Simulation summary

compound, space group, method, computed direct band gap [eV]
Pb₂Cd₆Se₄Te₃S, "Fmm2, No. 42", HSE06, 1.629